harmonic transition-state theory on rev-vdW-DF2 run on CHCHC(a) → CHC(a) + CH(a) on the molybdenum (321) surface (remark: this method missed its lab check on barriers) finished: log10 of the forward rate coefficient in s⁻¹ at 200 °C = 4.5, log10 of the forward rate coefficient in s⁻¹ at 300 °C = 6.1, log10 of the forward rate coefficient in s⁻¹ at 400 °C = 7.2, log10 of the reverse rate constant in s⁻¹ at 300 °C, per site at unit coverages = 1.7
harmonic transition-state theory on RPBE//rev-vdW-DF2 run on CCCC_ad → 2 C2_ad on Ru(0001) (remark: the barrier may be too low, as DFT didn't follow the whole path) finished: log10 of the forward rate coefficient in s⁻¹ at 200 °C = -0.5, log10 of the forward rate coefficient in s⁻¹ at 300 °C = 1.8, log10 of the forward rate coefficient in s⁻¹ at 400 °C = 3.5, log10 of the reverse rate constant in s⁻¹ at 300 °C, per site at unit coverages = 0.4